DFT results

Task: estimate the DFT (r2SCAN) result for Li2BeB (P21/m, No. 11).
Answer: enthalpy of formation -0.1 eV/atom

Q: What does r²SCAN's bands fitted to HSE06's (with spin-orbit coupling) give for ordered In0.5Al0.5I2 (I41/a, No. 88) (temperature: 300, bands: hse06, carriers: holes, doping: 19)?
A: The HSE06+SOC band gap of the bands used is 2.96 eV.

Q: What does r²SCAN+rVV10 give for LiAcSb2Se (P21/m, No. 11)?
A: The magnetization M is 0.0 Bohr magnetons per atom.

Q: What does DFT (r2SCAN) give for Sb2O2(CO3) (Fdd2)?
A: The atomic volume is 16 Å^3/atom.

Task: estimate the r²SCAN+rVV10 result for BSeBr (Pm, No. 6).
Answer: enthalpy of formation -0.3 eV/atom

Q: What does the Bethe-Salpeter equation (on r²SCAN's bands, from G0W0's gap) give for P4O7S (Cm) (gap: G0W0)?
A: The computed energy of the lowest optically active exciton (with Eg from G0W0) is 5.47 eV.

Q: What does DFT (r2SCAN) give for BeNH (P4/nmm) (temperature: 300, carriers: electrons, doping: 19)?
A: The electron POP scattering rate at room temperature (undoped crystal) is 2.6 per ps and the ε_inf specified in the AMSET settings is 3.2.

Q: What does a learned potential, quasi-harmonic to first order, on a structure that the potential relaxed and DFT didn't give for La4As3 (I-43d, No. 220)?
A: The coefficient of linear thermal expansion parallel to c at room temperature (machine learning force field) is 11.5 ×10⁻⁶ K⁻¹.

Task: estimate the r²SCAN+rVV10 result for Ag5PSe4Cl2 (Amm2, No. 38).
Answer: crystal density 5.76 g/cm³, energy above the convex hull of competing phases -6 meV/atom and E_coh per atom 3.07 eV/atom

Q: What does DFT (r2SCAN) give for La2BeO4 (Pnma)?
A: The crystal density is 5.45 g/cm³, the energy above the convex hull of competing phases is 20 meV/atom and the E_coh per atom is 6.75 eV/atom.

Q: What does DFT-PBEsol give for AuCdSb (F-43m, No. 216)?
A: The magnetization M is 0.0 Bohr magnetons per atom.

Task: estimate the DFT (r2SCAN) result for VCrP (Pnma, No. 62).
Answer: atomic volume 12 Å^3/atom